Computed values

crystal & space group & case & functional & CBM depth below vacuum [eV] \\
\hline
InAl2NP2 & I-4m2 & (100) surface, 7.5 Å film & PBEsol & 4.22 \\